First-principles data

- La2CdZnAs2O2 (space group P-4m2), neutral As monovacancy (V_{As}), simulation box of 32 atoms: HSE06 calculated largest eigenvalue gap in the neighborhood of the Fermi level 0.629 eV, calculated electronic gap between occupied and empty levels 0.000 eV
- Ca2CuO3 (space group Immm): r2SCAN density of states within about 0.4 eV of the Fermi energy 0.125 states/eV per atom
- W2SeTe3 (space group P2/m): r2SCAN+rVV10 cell volume per atom 24.5 Å^3/atom
- In4BiTe2 (space group I41/amd), P substituting for Te, 1 in 8: r2SCAN a 9.697 Å, c lattice constant 9.595 Å, mean distance between the dopant and its 6 nearest neighbours 2.804 Å, relative change in volume per atom -2.394 %
- B4PAsSb2 (space group R3m): PBEsol formation energy from the elements 0.18 eV atom⁻¹
- Ru3Co2Ni (space group P3m1), (11-20) slab, film thickness 6.6 Å: PBEsol E_surf 3.15 J m-2
- Ga3Al2As3Sb2 (space group Cm), (010) surface, 8.3 Å film: PBEsol E_vac − E_VBM 4.91 eV
- Ca2Mg6Y (space group P6/mmm), (10-10) slab, film thickness 7.9 Å: r2SCAN E_surf 0.73 J m-2
- Ta4Mo3 (space group C2/m), (100) surface, 5.1 Å film: r2SCAN density of states within about 0.2 eV of the Fermi energy 0.970 states/eV per atom
- ZrTeS4 (space group C2/m): LDA calculated E_gap 0.92 eV
- Sr2CuO3 (space group Immm), Cd substituting for Sr (Cd_{Sr}), site fraction 1/10: r2SCAN substitution energy 4.17 eV
- Li4Nb4SO7 (space group Cm): PBEsol cell volume per atom 10.3 Å^3/atom
- Zn5Se2Te3 (space group Imm2), (100) slab, film thickness 6.3 Å: HSE12+SOC E_vac − E_VBM 6.02 eV
- NbMo2Se4Te2, Bi substituting for Mo (next to 6 Se) in a sheet, 1 in 6: LDA density of states within about 0.4 eV of the Fermi energy 0.543 states/eV per atom
- Ba2Ni2Si3Ge (space group Pm): PBEsol calculated E_gap 0.00 eV
- Mo2RuNiSi2 (space group R3m): r2SCAN a 4.031 Å, c lattice constant 19.56 Å